Simulation summary

gas-phase electron-impact dissociative ionization e + NHCl → NH⁺ + Cl + 2e / r2SCAN-D4//ωB97X-D3(BJ) (remark: not checked against measurements; a ground state's spin is unsure) / 0 K thermochemical threshold energy 16.40 eV
gas-phase reaction SiCl3OC(CH3)(CHC(CH3)(O)) → CH3C(O)CHCCH2 + SiCl3OH / r2SCAN+rVV10//PBE0-D3(BJ) (remark: not checked against measurements) / Δ_rH(298 K) 140.3 kJ mol⁻¹
SiO2 (amorphous, 4.1 surface OH per nm²), adsorbed product of the step O-H* + SiH2(NEt2)2 → O-SiH2(NEt2)* + HNEt2, coverage = 0.69/nm2 / r2SCAN on r2SCAN+rVV10 geometries (remark: one small patch, and a learned potential made the glass; the surface is metastable, as it has a lower form; the product may have lower forms) / ΔE_vac (adsorbate-covered minus adsorbate-free surface) -0.15 eV
CHCCHCHCCH on Mo(111) / detailed balance with unit sticking on r2SCAN+rVV10//rev-vdW-DF2 (remark: the same calculation in rev-vdW-DF2 missed its lab check on binding energies) / log₁₀ of the desorption rate coefficient in s⁻¹ at 200 °C -63.9 / log₁₀ of the desorption rate coefficient in s⁻¹ at 300 °C -49.1 / log₁₀ of the desorption rate coefficient in s⁻¹ at 400 °C -38.8
gas-phase dissociation Hf(CH2tBu)Cl3⁻ → HfCl3⁻ + CH2tBu / ωB97M-V//ωB97X-D3(BJ) (remark: not checked against measurements) / reaction energy for dissociation at 0 K 2.79 eV
titanium(III) nitride (TiN) (Fm-3m), interstitial Cl, another low-energy configuration, substitutional Cl on the N sublattice with the ejected N left off-lattice, Cl with 6 Ti and 10 N neighbors and 0.13 Å from the closest N site of the perfect crystal / r2SCAN / nearest Cl–Ti separation 2.37 angstrom / nearest Cl–N separation 2.92 angstrom
a-GeO2, reaction Ge-O + H2O → Ge-OH + H-O of one molecule with one Ge-O bond, single typical site, bond length 1.76 Å, target Ge coordination: 4 O, leaving O coordination: 2 Ge, bond angle at O: 126°, evaluated for the reaction product / r2SCAN+rVV10 (remark: a learned potential made the glass; other bonds change too) / Bader effective charge of the Ge being attacked 2.48 e / leaving O Bader charge -1.23 e / QTAIM charge of the molecule's O atom -1.32 e / net Bader charge on the transferring H 0.64 e
a-Si3N4 with an areal density of 4.3 per nm² for NH2 and 4.3 per nm² for NH, reaction Hacac → acac* + H* (by O-H scission, opening one of the surface's Si-N bonds; Hacac = acetylacetone (enol)), 1.16 nm² surface unit cell, gas-phase pressure of 10 Pa / transition-state theory on optB88-vdW//r2SCAN+rVV10 (remark: r2SCAN+rVV10 missed its lab check on sticking probabilities; its edge-sharing tetrahedra may be unusually reactive; one patch of a glass that a learned potential made; the product can fall back, so it assumes a further step that takes 1 s; the slab has a lower form; with estimated vibrations) / lg(r_net / s⁻¹) per site, competing pathways excluded, T = 150 °C -5.5 / lg(r_net / s⁻¹) per site, competing pathways excluded, T = 250 °C -7.3 / lg(r_net / s⁻¹) per site, competing pathways excluded, T = 350 °C -8.5 / lg(r_net / s⁻¹) per site, competing pathways excluded, T = 450 °C -9.3
amorphous In-Ga-Zn-O (In:Ga:Zn = 4:2:3), H atom (neighbours In at 1.78 Å (which has 5 O), In at 2.07 Å (4 O), In at 2.35 Å (6 O); nearest O at 2.50 and 2.58 Å; H at 2.21 Å) at an O vacancy holding two H (charge 0; as two H on metals; the missing O was bonded to 3 In; nearest metals In at 2.0 Å, In at 2.2 Å, In at 2.3 Å, Ga at 3.0 Å and Zn at 3.1 Å) / LAK on r2SCAN geometries (remark: such values missed their lab check, which had only other elements; a learned potential made the glass) / ²H quadrupole coupling C_Q (eQV_zz/h) 0.067 MHz / η (EFG) 0.24
clean Si(001)-2×1, band of the Si-H stretch of SiH3 bonded to Sn (one mode per cell) at the reacting site after the step SiH4(g) → SiH3* + H* (at the two atoms of one dimer (bare Si and bare Sn)), 2.4 nm² cell / PBEsol (remark: not checked against measurements; the product may have lower forms; rough, from few k-points) / IR band intensity per simulation cell (sum over both field directions parallel to the surface) 43 km/mol
amorphous In-Ga-Zn-O (In:Ga:Zn = 3:1:1), O atom (bonded to 2 In and 1 Ga; 2.69 Å from the defect) at interstitial H (charge +1; as a hydroxyl; nearest metals Zn at 2.4 Å, In at 2.6 Å, Ga at 2.7 Å, In at 3.1 Å and In at 3.1 Å) / r2SCAN (remark: not checked against measurements; a learned potential made the glass; without the cell's charged background, about 0.2 eV higher per unit of positive charge; with the core hole its sign may differ) / initial-state chemical shift of the O 1s binding energy from its mean in the defect-free film 0.38 eV / initial-state chemical shift of the O 1s XPS binding energy from the same atom's defect-free value 0.22 eV
loss of C2H5* from Zn(C2H5)* to leave Zn* on the Ni(111) facet / r2SCAN+rVV10//rev-vdW-DF2 (remark: this method puts whole depositions too far uphill) / ΔE_r (each adsorbed species calculated separately) 0.02 eV
molybdenum monophosphide (MoP) (P-6m2), self-supporting film (orientation (0001), thickness 2.39 nm), 15-atomic-layer slab with two Mo-terminated surfaces / PBEsol on rescaled r2SCAN geometries / density of states at the Fermi level 0.536 states/(eV atom)
AlN(10-10), with one NH2 on each top Al and one H on each top N, reaction N-AlMe(OiPr)* + NH2 → N-AlMe(OCMe2)* + NH3 (hydrogen abstraction by a radical; following N-H* + AlMe2(OiPr) → N-AlMe(OiPr)* + CH4; the grafted Al is bonded to one N and one NH2 of the surface), 0.93 nm² cell / r2SCAN+rVV10 (remark: not checked against measurements; no saddle was found) / activation barrier (from the start of the path) 0.00 eV / overall barrier height including desorption, max(E_j − E_i) over all states i and later states j 0.28 eV
H3O⁺-assisted cleavage of the Si–N bond of SiF3-NHSi(OH)3 (a Si3N4 model cluster) by HF in water, 1 M pre-complexed etchant, +3 explicit H2O, associative route / ωB97M-V/SMD//B3LYP-D4 (remark: this method missed its lab check; ωB97M-V's Si-N barriers are far below those from measured etch rates) / Gibbs free energy barrier at 25 °C (largest rise from the reactants or any preceding minimum) 38.6 kJ mol⁻¹ / per-bond log10 TST rate (rate in s⁻¹) for 1 M preassociated etchant at T = 25 °C 6.0
the gas-phase reaction Al(CH3)3 + SiF(OH)(OSiH3)2 → Al(OSiF(OSiH3)2)(CH3)2 + CH4, second reactant: a molecular model of a silanol beside a fluoride; surface modeled: silica / ωB97M-V//ωB97X-D3(BJ) (remark: not checked against measurements) / activation enthalpy at 298 K relative to the separated reactants on the singlet surface -28.4 kJ mol⁻¹
amorphous In-Ga-Zn oxide (In:Ga:Zn = 10:1:1), In atom (neighbours O at 2.13, 2.16, 2.17, 2.17 and 2.64 Å; H at 1.80 Å; nearest metal In at 3.22 Å; 1.8 Å from the defect) at interstitial H (charge -1; as H on metal; nearest metals In at 1.8 Å, In at 1.8 Å, In at 3.2 Å, In at 3.3 Å and In at 3.5 Å) / r2SCAN (remark: not checked against measurements; a learned potential made the glass; usually not the lowest form at this charge; includes a lasting rearrangement of the glass; without the cell's charged background, about 0.2 eV higher per unit of positive charge; with the core hole its sign may differ) / initial-state chemical shift of the In 1s binding energy from its mean in the defect-free film 0.20 eV / initial-state chemical shift of the In 1s XPS binding energy from the same atom's defect-free value -0.07 eV
bare W(110) slab, C atom (in C4H9S; bonded to 2 H and 2 C; one of 2 alike) of reacted BuSH (split into C4H9S (on W) and H (on W)), coverage = 0.88/nm2 / r2SCAN+rVV10 (remark: other products may be lower) / length of the shortest carbon–hydrogen bond 1.10 angstrom / length of the longest carbon–hydrogen bond 1.11 angstrom / interatomic distance between bonded C atoms 1.52 angstrom / z − z(top heavy atom of the adsorbate-free surface) 3.6 angstrom
aqueous species Y(OH)2(H2O)5⁺, capped octahedral, singlet / B3LYP-D4/C-PCM with 12 explicit outer waters / average Y–OH bond length 2.253 angstrom / d_avg(Y–OH₂) 2.421 angstrom / mean number of hydrogen bonds accepted from the solute by outer-shell water molecules 10.5 / mean count of accepted hydrogen bonds from outer-sphere water 5.5
RP-phase Sr3Ti2O7, (001) film clamped to the lattice of SrMoO3, space group Fmm2 / r2SCAN+rVV10 (remark: not checked against measurements; functionals give different space groups) / fraction of O character at the top of the valence band 0.98 / Ti contribution to the conduction band minimum 0.91 / O contribution to the conduction band minimum 0.05
Cu(111) (clean surface), bis(hexafluoroacetylacetonato)copper adsorbed, A = 1.48 nm² per cell / transition-state theory on optB88-vdW//r2SCAN+rVV10 (remark: not checked against measurements; a lower, reacted state exists; the adsorbed molecule has a nearly broken bond) / E_a(molecular desorption, 250 °C) in the Arrhenius rate law 1.75 eV / common logarithm of k_des in s⁻¹ for the molecularly adsorbed species leaving intact at 150 °C -4.3 / common logarithm of k_des in s⁻¹ for the molecularly adsorbed species leaving intact at 250 °C -0.3 / common logarithm of k_des in s⁻¹ for the molecularly adsorbed species leaving intact at 350 °C 2.4 / common logarithm of k_des in s⁻¹ for the molecularly adsorbed species leaving intact at 450 °C 4.3
fourth transition state in the aqueous cleavage of the Si-N bond of Si(NH2)3-NHSiH3 (a cluster model of silicon nitride) by OH⁻ with N(CH3)4⁺, 3 further explicit waters, etchant at 1 mol/L, its parts already together, associative path; at this point: H transfer / ωB97M-V/SMD//B3LYP-D4 / Wiberg bond order (WBO) of the silicon–nitrogen bond to the leaving group 0.44 / IAO atomic charge at the Si centre 1.70 e / intrinsic atomic orbital (IAO) charge of the departing nitrogen -0.96 e
beta-gallium sesquioxide (C2/m), O self-interstitial, charge -1, spin 1/2, about Ci symmetry, nucleus: Ga with 5 O at 1.86 to 2.00 Å, 2.0 Å from the atom with the most spin, mean of 2 alike / DD-PBE0 on HSE06 geometries (remark: this charge is never the stable one; the isotropic part lacks core polarization) / ⁶⁹Ga isotropic hyperfine coupling -81.5 MHz / b(⁶⁹Ga) (axial hf term, A∥ = a + 2b) -1.45 MHz
gas-phase dissociative ionization e⁻ + PtMe3(OH) → PtMe2(OH)⁺ + CH3 + 2 e⁻ / CCSD(T)//ωB97X-D3(BJ) (remark: not checked against measurements) / 0 K thermochemical threshold energy 10.05 eV